Q: What does rev-vdW-DF2 give for the band of the bend of OH bonded to two Hf (the 2nd highest in wavenumber of 4 such; one mode per cell) at the reacting site after the step O-HfCl3* + H2O → O-HfCl2(OH)* + HCl (earlier: HfCl4 binds at O-H and loses Cl as HCl) on hydroxyl-terminated monoclinic HfO₂(1̄11) with 2.3 terminal and 2.3 bridged OH per nm² (in-plane cell area of 1.3 nm²) (remark: not checked against measurements; the product may have lower forms)?
A: The IR band intensity per simulation cell (electric field along the surface normal) is 61 km/mol.

Q: What does DFT (PBEsol) give for the band of the Si-O stretch of OH bonded to Hf and Si (one mode per cell) at the reacting site before the step O-HfBr3* + H2S → O-HfBr2(SH)* + HBr (earlier: HfBr4 binds at O-H and loses Br as HBr) on (101) surface of α-cristobalite SiO₂ with 4.9 Q³ silanols/nm² (in-plane cell area of 1.6 nm²) (remark: not checked against measurements; less sure, as it couples to atoms that were held)?
A: The IR band intensity per simulation cell (electric field along the surface normal) is 50 km/mol.

Task: estimate the DFT (PBEsol) result for the band of the rock of CH3 bonded to C (mixed with the rock of CH2 bonded to C and N; the lower in wavenumber of 2 such; 2 modes per cell) at the reacting site after the step N-H* + Hf(NEtMe)4 → N-Hf(NEtMe)3* + HNEtMe on Si(100)-(2×1) surface made up of H–Si–Si–NH₂ dimers with all NH₂ groups on one side of the row (in-plane cell area of 1.2 nm²) (remark: not checked against measurements; the product may have lower forms; rough, from few k-points).
Answer: absolute IR intensity A per cell (E ∥ surface, both directions summed) 5.6 km/mol

Task: estimate the DFT (PBEsol) result for the band of the antisymmetric Si-C stretch of CH3 bonded to Si (mixed with the rock of CH3 bonded to Si; 2 modes per cell) at the reacting site after the step N-H* + SiMe3Cl → N-SiMe3* + HCl on β-phase Si₃N₄ (0001) surface with areal densities of 6.0 NH₂/nm² and 6.0 NH/nm² (in-plane cell area of 1.5 nm²) (remark: not checked against measurements; the product may have lower forms; less sure, as it couples to atoms that were held).
Answer: IR band intensity per simulation cell (electric field along the surface normal) 4.7 km/mol